First-principles data

| Compound | Space group | System | Method | Remark | Result |
|---|---|---|---|---|---|
| double perovskite Sr2SmSbO6 | - | - | a fit to the RPA's screening (on r2SCAN's bands) | - | inverse range of the screening 1.40 Å⁻¹ |
| tetragonal Ba3GeO5 | P4/ncc | - | r2SCAN | - | volume 17.5 Å³ per atom |
| Ag2Ga2TeSe3 | C2 | - | HSE06+D3 | - | magnetic moment 0.00 μB per atom |
| (110) cubic ordered Mg0.75Hg0.25S surface | P-43m | - | r2SCAN+rVV10 | - | surface energy 0.67 J/m² |
| tetragonal ScHf2Sb | I-4 | - | r2SCAN | - | bulk modulus 99 GPa |
| CaGe2O5 | P-1 | - | HSE06 | - | theoretical band gap 4.71 eV |
| (0001) rhombohedral Y2PdZn16 surface | R3m | - | r2SCAN | - | adsorption energy of whole CH4 in r2SCAN -0.21 eV |
| (133) orthorhombic AlSn15O32 surface | Fmmm | - | PBEsol | - | surface energy 1.42 J/m² |
| cubic pyrochlore scandium pyrogermanate | - | vanadium atom occupying a scandium lattice site | the study of a defect in HSE06 (with r2SCAN's lattice and size correction) | - | defect's donor level by HSE06, below the conduction-band bottom 4.04 eV; defect's acceptor level by HSE06, above the valence-band top 3.90 eV; defect's deepest level by HSE06, from the nearer band edge 1.70 eV |
| (211) tetragonal Pr2Pd2Ag surface | P4/mbm | - | r2SCAN | - | work function 3.12 eV |
| (110) monoclinic RbYBr4 surface | C2/c | - | r2SCAN+rVV10 | - | surface energy 0.08 J/m² |
| cubic Mn3Co8Si5 | Pm-3m | Bi in dilute solid solution | r2SCAN | - | heat of solution of Bi 2.53 eV; heat of solution of Bi at saturation 2.53 eV; change of volume by one atom of Bi 13.5 Å³ |
| tetragonal MnGaSi | I4/mmm | - | r2SCANh | - | magnetic moment 0.00 μB per atom |
| (0001) hexagonal Mn5Ge3 surface | P63/mcm | - | r2SCAN | on (0001), next to Mn | barrier to splitting gaseous H2 in r2SCAN 0.401 eV; transition-state energy for splitting H2 in r2SCAN 0.40 eV; energy of H2's fragments side by side in r2SCAN -0.62 eV |
| CdZn3Se4 | P-43m | (210) surface | r2SCAN+rVV10 | - | surface energy 0.64 J/m² |
| Ti3AlC | Pm-3m | (310) surface | r2SCAN+rVV10 | - | surface energy 2.73 J/m² |
| cubic La4Si3 | I-43d | - | r2SCAN+rVV10 | - | shear modulus 32 GPa; Young's modulus 80 GPa |
| orthorhombic ordered Mg0.75Zn0.25S | Pmn21 | - | r2SCAN+rVV10 | - | density 2.56 g/cm³; energy above competing phases 46 meV/atom; cohesive energy 3.89 eV/atom |
| orthorhombic La3Cu4 | Cmcm | - | r2SCAN | - | magnetic moment 0.00 μB per atom |
| triclinic Cd7SnSi8As4P12 | P1 | - | r2SCANh | - | volume 22.0 Å³ per atom |
| orthorhombic Gd3Co4Ge4 | Immm | - | r2SCAN | - | magnetic moment 0.00 μB per atom |
| rhombohedral Sb2Te2S | R-3m | - | HSE06 | - | theoretical band gap 0.47 eV |
| triclinic NiAsO3 | P1 | - | r2SCAN+U | - | formation energy -1.34 eV per atom |
| orthorhombic Y2IrSi | Amm2 | - | r2SCAN | - | density 7.52 g/cm³; energy above competing phases 44 meV/atom; cohesive energy 5.94 eV/atom; states at Fermi level 0.57 per eV per atom |